Calculated properties

According to TASK, YVS4 (I41/a, no. 88) has a me* of 1.55 m_0.
According to DFT (r2SCAN), SrMg2Sb2O8 (R-3, no. 148) has a me* of 0.38 m_0.
At the revTPSS level, Y6ScGaN8 (P2/m) (remark: doubtful) shows a me* of 0.19 m_0.
According to DFT (PBEsol), ZnSeO4 (I41/a, no. 88) (lattice fixed to that of ZnMoO4) has a me* of 0.25 m_0.
According to WC, Pb2AlBiO6 (I4/m) has a me* of 1.12 m_0.
According to SCAN, Sn3S2Se4 (P3m1, no. 156) has a me* of 0.37 m_0.
According to DFT (PBEsol), Lu3AlO6 (Cmc21, no. 36) has a me* of 0.38 m_0.
At the rVV10 level, CS2 (P42/mnm, no. 136) (P = 4 GPa) shows a me* of 0.72 m_0.
At the HLE16 level, ordered Cs1.5Na0.5S (P-4m2, no. 115) shows a me* of 0.48 m_0.
According to DFT (LDA), Y3In2N5 (Immm, no. 71) has a me* of 0.13 m_0.
At the PBEsol+D3(BJ) level, KLaSn2O6 (P4/mmm, no. 123) shows a me* of 0.21 m_0.
At the hybrid DFT (HSE06) level, NaHgSe (C2/m, no. 12) (uniaxial [001] strain of +2%) (remark: doubtful) shows a me* of 0.35 m_0.
According to revTPSS, a sheet of Ge2Bi2Se5 has a me* of 0.12 m_0.
At the hybrid DFT (HSE06) level, CuAgGa2S3Te (Cm, no. 8) shows a me* of 0.16 m_0.
At the DFT (LDA) level, CaAgTeBr (R-3m, no. 166) (lattice fixed to that of CaAgTeI) shows a me* of 0.28 m_0.
At the DFT (PBEsol) level, Cu2B2SSe3 (P1, no. 1) shows a me* of 0.43 m_0.